Calculated properties

Q: What does PBEsol+D3(BJ) give for NaAgSe (#67) (constrained to the NaAgS lattice)?
A: The computed minimum direct energy gap is 2.327 eV.

Task: estimate the r2SCAN meta-GGA result for KNa2P (Pmmn).
Answer: electron effective mass m* 0.15 m_e

Task: estimate the r2SCAN+D3(BJ) result for AlB3N3P (#44).
Answer: E_f -0.66 eV/atom

Task: estimate the DFT (PBEsol) result for GaAl7P2As6 (#6) (ε_biax = -1% in the (100) plane).
Answer: orientationally averaged effective hole mass (harmonic average) 0.260 m_e, strain energy 1.913 meV per atom and direction-averaged in-plane stress σip (positive for tension) -1.362 GPa

Task: estimate the DFT (PBEsol) result for Ta2S5 (#65).
Answer: elastic-constant Debye temperature TD 318.4 K

Q: What does evGW0@r2SCAN give for C2H4Sb4 (Cc) (at 1.5 GPa)?
A: The computed Eg is 0.67 eV.

Task: estimate the r2SCAN meta-GGA result for TaAgCu (#129) (-1% axial strain in the [100] direction).
Answer: lattice constant c 12.24 Å, mass per unit volume 12.43 g/cm^3, mean NN distance 2.742 Å, minimum distance from Ta to its nearest neighbors 2.757 Å, longest Ta–X distance (X = first-shell neighbor) 3.017 Å and average Poisson strain 0.336 %

Task: estimate the HSE06+D3 result for C18H10F6 (#2) (pressure: 2 GPa).
Answer: computed Eg 1.92 eV

Q: What does HSE06 hybrid DFT give for V5S8 (#12)?
A: The net spin moment is 0.69 μB/atom.

Q: What does LAK give for HfNi2Si2 (I4/mmm) (+1.5% uniaxial strain along [100], other dimensions held)?
A: The computed Eg is 0.00 eV.

Task: estimate the B3LYP result for downeyite (SeO2).
Answer: photon energy at which the absorption coefficient reaches 10 μm⁻¹ 5.762 eV, reflectance at 589 nm 10.86 %, RI at 589 nm 1.983, extinction coefficient k at 589 nm 0.000, RI at 193 nm 2.878 and extinction coefficient k at 193 nm 0.853
As measured, it has a refractive index of 1.76 (at 589 nm).

Q: What does DFT (PBEsol) give for RbK5As2 (#156)?
A: The elastic constant C44 is 5.18 GPa, the ν_VRH is 0.297, the polycrystalline longitudinal sound velocity is 3.072 km/s, the aggregate shear-wave velocity VS is 1.652 km/s and the elastic-constant Debye temperature TD is 164.2 K.

Q: What does DFT (PBEsol) give for chalcopyrite AgInS2 (under biaxial strain of +2.25% in the (001) plane, other dimensions fixed)?
A: The computed Eg is 0.20 eV.
In experiments on unstrained AgInS2 (chalcopyrite, I-42d), the band gap is 1.9 eV.

Task: estimate the HSE06 hybrid DFT result for V2Ru3Ir3 (#166) (+3.6% shear deformation between [0001] and [11-20]).
Answer: strain energy 8.437 meV per atom and shear stress 5.825 GPa

Q: What does rev-vdW-DF2 give for ZrV2SnSe8 (P-3m1) (spins alternating (0001) planes)?
A: The unit-cell parameter a is 3.640 Å, the lattice constant c is 23.81 Å, the mass per unit volume is 5.737 g/cm^3 and the mean NN distance is 2.614 Å.

Task: estimate the DFT-LDA result for PS3F (#7) (remark: doubtful: it includes the strain energy of another functional's geometry).
Answer: E_f -0.75 eV/atom